1. a 6-atom Mn cluster on bare monoclinic HfO2(-111), lowest form found, unreacted with the surface: PBEsol (remark: the same calculation in r2SCAN+rVV10 missed its lab check; the program warned about an electronic state; a cluster changed between flat and heaped in this method; the flat form isn't level) mean adsorption energy per atom relative to free atoms (positive = exothermic) 2.77 eV, energy required to break up into separate 4- and 2-atom clusters on the surface 3.02 eV, energy required to break up into separate 3- and 3-atom clusters on the surface 3.47 eV
2. 2-atom Sn cluster on hydroxylated α-Al2O3(0001), with 15.3 bridging OH per nm², most stable configuration found, no reaction with the surface: PBEsol (remark: the same calculation in r2SCAN+rVV10 missed its lab check; the program warned about an electronic state) mean adsorption energy per atom relative to free atoms (positive = exothermic) 2.17 eV